Computed values

With r²SCAN+rVV10, we obtain for Mo (110) (Im-3m) on TiC (100) (Fm-3m), fit 2 a work of interfacial separation of 4.26 J/m2, a shortest film–substrate distance of 2.14 Å and a CPD of 0.0393 eV.
With r²SCAN+rVV10, we obtain for Sn (101) (I41/amd) on Nb3Sn (110) (Pm-3n) a work of interfacial separation of 3.50 J/m2, a shortest film–substrate distance of 2.77 Å and a CPD of 0.469 eV.
With r²SCAN+rVV10, we obtain for NbN (10-11) (P-6m2) on Ru5Si3 (110) (Pbam) a work of interfacial separation of 4.70 J/m2, a shortest film–substrate distance of 2.13 Å and a CPD of -1.01 eV.
With r²SCAN+rVV10, we obtain for P63/mmc WB2(0001) on R-3m NiBr2(0001) (remark: this method failed a lab check: work of separation) a work of interfacial separation of 1.24 J/m2.